Calculated properties

| compound | system | theory | remark | result |
|---|---|---|---|---|
| adsorbate-free GaP(110) | etch step *GaCl2 + Cl2(g) → *GaCl2-Cl + Cl (on 1 P), where Cl is shared with Ga (Cl2 splitting its Cl-Cl bond; once the site has reacted with 2 Cl2), cell area 1.25 nm² | r2SCAN+rVV10 | not checked against measurements; a barrierless path may exist; a higher saddle may lie on the way; a lower path may exist; the molecule first splits at other atoms; the saddle covers only a later part of the step | kinetic barrier from the starting point of the reaction pathway 0.36 eV; transition-state energy relative to the separated reactants -3.11 eV |
| surface-fluorinated α-Al₂O₃(0001), 15.3 F nm⁻² | ligand transfer F* + CH3COCl → Cl* + CH3COF, which hands Cl to a top Al atom (originally bonded to 3 O and 3 F), 1.37 nm² supercell | HSE06-D3(BJ)//r2SCAN+rVV10 | r2SCAN+rVV10 missed its lab check on barriers; a higher saddle may lie on the way; a surface atom is also pulled from its site; the products lie above the transition state; the saddle covers only part of the step | forward activation barrier starting from the adsorbed reactant 1.89 eV; transition-state energy relative to the separated reactants 1.57 eV |
| β-Si₃N₄(0001) slab with 6.0 NH₂ and 6.0 NH surface sites per nm² | reaction Ga-N-H* + SiH2Cl2 → Ga-N-SiH2Cl* + HCl (next cycle's ligand exchange; following N-H* + GaMe3 → N-GaMe2* + CH4 and then N-GaMe2* + NH3 → N-GaMe(NH2)* + CH4 and then N-GaMe(NH2)* + NH3 → N-Ga(NH2)2* + CH4; the grafted Ga is bonded to one N and one NH2 of the surface), cell area 1.50 nm² | HSE06-D3(BJ)//r2SCAN+rVV10 | r2SCAN+rVV10 missed its lab check on barriers; a higher saddle may lie on the way | E(TS) − E(adsorbed reactants) 1.12 eV; transition-state energy relative to the separated reactants -0.36 eV; activation energy of the back reaction from an intermediate 1.10 eV; largest energy rise from any state to any later state along the reaction coordinate, including product desorption 1.33 eV |
| silicon-rich hydrogenated amorphous silicon nitride (SiN:H) with 13% H (modelled as Si52N56H16) | reaction Si-Si + NH3 → Si-NH2 + H-Si of one molecule with one Si-Si bond, at the bond with the lowest transition state found | r2SCAN on r2SCAN+rVV10 geometries | barely checked against measurements; the glass is a bond-switching model; probably about 0.2 eV too low, to judge by coupled cluster on molecules; a higher saddle may lie on the way | transition-state energy above the molecule's lowest state beside the bond 1.05 eV |
| SnF₄(001) slab | ligand transfer F* + AlCl(CH3)2 → CH3* + AlFCl(CH3), which hands CH3 to a top Sn atom (originally bonded to 6 F), 1.65 nm² supercell | rev-vdW-DF2//r2SCAN+rVV10 | r2SCAN+rVV10 missed its lab check on barriers; a higher saddle may lie on the way; the barrier may be largely the molecule's release from another site | forward activation barrier starting from the adsorbed reactant 0.59 eV; transition-state energy relative to the separated reactants -0.12 eV; activation energy of the reverse reaction, measured from the adsorbed products 2.70 eV; maximum energy climb along the path through desorption, from any state to a later one 0.91 eV |
| hydroxylated bixbyite In2O3(111), with 3.4 bridging OH per nm² | reaction O-H* + SnBr4 → O-SnBr3* + HBr (first ligand exchange), 1.78 nm² cell | rev-vdW-DF2//r2SCAN+rVV10 | r2SCAN+rVV10 missed its lab check on barriers; a lower path may exist; the saddle may be that of another motion | activation barrier from an intermediate 1.66 eV; transition-state energy relative to the separated reactants -0.19 eV; reverse activation barrier with an intermediate as starting state 0.82 eV; overall barrier height, largest energy difference between any state and a later, higher one, counting desorption 2.04 eV |
| low-cristobalite SiO₂(101) surface with 4.9 Cl per 100 Å² | etch step (*O)2SiCl2 + HCl(g) → (*O)SiCl3 + *OH (HCl breaking the Si-O back bond; once the site has reacted with 1 HCl), cell area 1.63 nm² | HSE06-D3(BJ)//r2SCAN+rVV10 | r2SCAN+rVV10 missed its lab check on barriers | E(TS) − E(adsorbed reactants) 1.60 eV; transition-state energy relative to the separated reactants 1.45 eV; backward barrier 0.52 eV; overall Ea (max. rise from any state to a later state) 1.60 eV |
| 2×1 reconstruction of the clean Ge(001) surface | reaction SiHCl3(g) → SiCl3* + H* (dissociative adsorption; SiCl3 goes to the Sn atom and H to the Ge atom) at neighbouring atoms of two dimers in one row (bare Ge and bare Sn), 2.56 nm² supercell | HSE06-D3(BJ)//r2SCAN+rVV10 | r2SCAN+rVV10 missed its lab check on barriers | surface reaction barrier from the adsorbed reactant, E_act 0.74 eV; transition-state energy relative to the separated reactants 0.15 eV; reverse activation barrier Ea(rev) 1.39 eV; energetic span of the reaction path (largest rise from any state to a later one) 0.74 eV |
| otherwise uncovered germanium (001) surface with 2×1 periodicity | reaction F* + H* → HF(g) (recombinative desorption) at neighbouring atoms of two dimers in one row (Ge-F and Ge-H), 2.56 nm² supercell | RPBE//r2SCAN+rVV10 | r2SCAN+rVV10 missed its lab check on barriers | activation energy Ea 1.47 eV; reverse reaction barrier relative to the adsorbed product state 0.55 eV |
| silicon (111) with a full monolayer of OH, one on each top-layer atom | etch step (*Si)3Si(OH) + HCl(g) → (*Si)3SiCl + H2O(g) (HCl replacing OH), cell area 1.15 nm² | rev-vdW-DF2//r2SCAN+rVV10 | r2SCAN+rVV10 missed its lab check on barriers; a higher saddle may lie on the way; the saddle covers only a later part of the step | E(TS) − E(adsorbed reactants) 0.54 eV |
| GaN(10-10), with one NH2 on each top Ga and one H on each top N | reaction NH2* + N2H4 → NHNH2* + NH3 (surface group's replacement), 0.99 nm² cell | RPBE//r2SCAN+rVV10 | not checked against measurements; a lower path may exist | surface reaction barrier from the adsorbed reactant, E_act 2.06 eV; transition-state energy relative to the separated reactants 2.08 eV; reverse reaction barrier relative to the adsorbed product state 1.92 eV |
| amorphous GeSe2 | reaction Ge-Se + H2S → Ge-SH + H-Se of one molecule with one Ge-Se bond, at one 2.39 Å bond picked as typical, with the attacked Ge bonded to 4 Se, and the leaving Se to 1 Se and 1 Ge at an angle of 102° to the bond | PBE0-D3(BJ) on r2SCAN+rVV10 geometries | barely checked against measurements; a learned potential made the glass; probably about 0.2 eV too low, to judge by coupled cluster on molecules; the highest of 3 saddles | transition-state energy above the molecule's lowest state beside the bond 0.73 eV |
| clean GaAs(110) surface | reaction Zn(C2H5)2(g) → ZnC2H5* + C2H5* (dissociative adsorption; ZnC2H5 goes to the As atom and C2H5 to the Ga atom) at two top atoms that face each other across a trough (bare Ga and bare As), 1.35 nm² supercell | RPBE//r2SCAN+rVV10 | r2SCAN+rVV10 missed its lab check on barriers | surface reaction barrier from the adsorbed reactant, E_act 0.10 eV; transition-state energy relative to the separated reactants 0.45 eV; reverse activation barrier Ea(rev) 0.39 eV; energetic span of the reaction path (largest rise from any state to a later one) 0.45 eV |
| hydroxylated (1̄11) surface of monoclinic HfO₂, bearing 2.3 terminal and 2.3 bridging OH groups per square nanometre | reaction O-H* + Cu(hfac)2 → O-Cu(hfac)* + Hhfac (first ligand exchange), 1.31 nm² supercell | rev-vdW-DF2//r2SCAN+rVV10 | r2SCAN+rVV10 missed its lab check on barriers; a higher saddle may lie on the way; a lower path may exist | surface reaction barrier from the adsorbed reactant, E_act 0.97 eV; transition-state energy relative to the separated reactants -0.89 eV; reverse activation barrier with an intermediate as starting state 0.40 eV; overall barrier height, largest energy difference between any state and a later, higher one, counting desorption 1.79 eV |
| AlN(101̄0) with NH₂ on every surface Al and H on every surface N, one per atom | reaction N-AlMe(OiPr)* + NH2 → N-Al(NH2)(OiPr)* + Me (ligand's substitution by a radical; following N-H* + AlMe2(OiPr) → N-AlMe(OiPr)* + CH4; the grafted Al is bonded to one N and one NH2 of the surface), 0.93 nm² supercell | HSE06-D3(BJ)//r2SCAN+rVV10 | not checked against measurements | surface reaction barrier from the adsorbed reactant, E_act 1.27 eV; transition-state energy relative to the separated reactants 0.90 eV; reverse reaction barrier relative to the adsorbed product state 2.30 eV |
| otherwise clean Si₀.₅Ge₀.₅(001)-2×1 with its in-plane lattice constant fixed to that of Si (strain −2.0%) | reaction CH2* → CH* + H* (decomposition of an adsorbed fragment; the group's H moves to a surface Si atom that is two bonds from its site) bridging the two atoms of one dimer (Si and Si), 2.36 nm² supercell | r2SCAN+rVV10 | this method missed its lab check on barriers; one random arrangement of the alloy | activation energy Ea 2.05 eV; reverse activation barrier Ea(rev) 1.55 eV |
| (011̄2) surface of α-AlF₃ at its hexacoordinate site | ligand transfer F* + Al(C2H5)3 → C2H5* + AlF(C2H5)2, which hands C2H5 to a top Al atom (originally bonded to 6 F), 1.92 nm² supercell | rev-vdW-DF2//r2SCAN+rVV10 | r2SCAN+rVV10 missed its lab check on barriers; a higher saddle may lie on the way; a lower path may exist | forward activation barrier starting from the adsorbed reactant 1.18 eV; transition-state energy relative to the separated reactants -0.42 eV; activation energy of the reverse reaction, measured from the adsorbed products 0.77 eV |
| clean (111) surface of Ni | reaction H2 → H* + H* (dissociative adsorption), 0.83 nm² supercell | rev-vdW-DF2//r2SCAN+rVV10 | r2SCAN+rVV10 missed its lab check on barriers | surface reaction barrier from the adsorbed reactant, E_act 0.07 eV; transition-state energy relative to the separated reactants -0.17 eV; reverse activation barrier Ea(rev) 0.89 eV; energetic span of the reaction path (largest rise from any state to a later one) 0.07 eV |
| clean rutile SnO₂(110) surface | ligand transfer O* + SiF4 → O-SiF3* + F*, which hands F to a top Sn atom (originally bonded to 5 O), 1.29 nm² supercell | r2SCAN+rVV10 | not checked against measurements; sensitive to the slab's thickness | forward activation barrier starting from the adsorbed reactant 0.01 eV; transition-state energy relative to the separated reactants -0.97 eV; barrier height for the reverse reaction 0.90 eV; effective barrier, defined as the largest rise from any state to a later state 0.01 eV |
| clean cation-polar (A) InP(111)-2×2 surface | reaction In(CH3)3(g) → In(CH3)2* + CH3* (dissociative adsorption; In(CH3)2 goes to the P atom and CH3 to the In atom) at two bonded surface atoms (bare In and bare P), 1.80 nm² supercell | r2SCAN+rVV10 | this method missed its lab check on barriers; no saddle was found; the barrier from the intact adsorbed state is unknown | reaction barrier referenced to the starting point of the path 0.00 eV |
| fivefold site on the (011̄2) surface of GaF₃ | ligand transfer F* + SiCl4 → Cl* + SiFCl3, which hands Cl to a top Ga atom (originally bonded to 5 F; already with 1 Cl in place of as many F), 2.01 nm² supercell | r2SCAN+rVV10 | this method missed its lab check on barriers; a higher saddle may lie on the way; other bonds change too; the saddle covers only a later part of the step | activation energy referenced to the starting configuration of the path 0.01 eV; transition-state energy relative to the separated reactants -0.82 eV |
| sixfold-coordinated site on ScF₃(100) | ligand transfer F* + Si(CH3)4 → CH3* + SiF(CH3)3, which hands CH3 to a top Sc atom (originally bonded to 6 F), 1.62 nm² supercell | rev-vdW-DF2//r2SCAN+rVV10 | r2SCAN+rVV10 missed its lab check on barriers | forward activation barrier starting from the adsorbed reactant 1.93 eV; transition-state energy relative to the separated reactants 1.22 eV; ETS − E_intermediate for the reverse step 0.85 eV; maximum energy climb along the path through desorption, from any state to a later one 1.95 eV |
| adsorbate-free anatase TiO₂(101) | reaction NH3 → NH2* + H* (dissociative adsorption), cell area 1.16 nm² | RPBE//r2SCAN+rVV10 | r2SCAN+rVV10 missed its lab check on barriers | E(TS) − E(adsorbed reactants) 1.22 eV; transition-state energy relative to the separated reactants 0.54 eV; reverse activation barrier Ea,r 0.05 eV |
| OH-saturated 4H-SiC(0001) surface, one OH per top Si | reaction O-H* + InMe3 → O-InMe2* + CH4 (first ligand exchange), cell area 0.98 nm² | HSE06-D3(BJ)//r2SCAN+rVV10 with a ωB97M-V cluster correction | r2SCAN+rVV10 missed its lab check on barriers; on the hexagonally stacked one of this polytype's two terraces | E(TS) − E(adsorbed reactants) 0.66 eV; transition-state energy relative to the separated reactants -0.04 eV; reverse barrier height measured from the adsorbed product state 1.91 eV; largest energy rise from any state to any later state along the reaction coordinate, including product desorption 0.66 eV |